a-InGaZnO4 (low density, 5.24 g/cc), O atom (bonded to 1 Ga and 3 Zn; 3.41 Å from the defect) at an O vacancy (charge +2; the missing O was bonded to 1 In, 1 Ga and 1 Zn; nearest metals In at 2.3 Å, Zn at 2.4 Å, Ga at 2.8 Å, In at 3.1 Å and Ga at 3.4 Å); HSE06 on r2SCAN geometries (remark: such values missed their lab check; a learned potential made the glass); electric quadrupole coupling constant C_Q of the O-17 nucleus: 2.27 MHz